formula, symmetry, system, method, calculated band gap [eV]
intermetallic PtCuAl, "Imma, orthorhombic", pressure: 10 GPa, GGA-PBEsol, 0.00
CdGa4Se7, C2/c, -, GW (G0W0 from r2SCAN), 1.03